Simulation summary

Formula & System & Method & Remark & Result \\
\hline
α-cristobalite SiO$_2$(101) with 4.9 × 10¹⁴ F atoms per cm² & ligand transfer F* + SiHCl(CH3)2 → Cl* + SiHF(CH3)2, which hands Cl to a top Si atom (originally bonded to 3 O and 1 F), 1.63 nm² cell & ωB97M-V//r²SCAN+rVV10 & not checked against measurements & adsorption energy of the reactant in the initial state, negative when bound -0.43 eV; reaction energy from the separated reactants to the separated products 0.12 eV; reaction energy with products still adsorbed, relative to the separated reactants -0.17 eV; energy change on desorption of the gaseous product 0.29 eV \\
Si(001)-(2×1):H surface, apart from the reacting sites & reaction SiH2Cl2(g) → SiH2Cl* + Cl* (dissociative adsorption) at the two atoms of one dimer (bare Si and bare Si), 2.36 nm² cell & HSE06-D3(BJ)//r²SCAN+rVV10 with a ωB97M-V cluster correction & not checked against measurements & ΔE$_{ads}$ before reaction (negative if bound) -0.53 eV; energy change on going from the separated reactants to the product -2.50 eV \\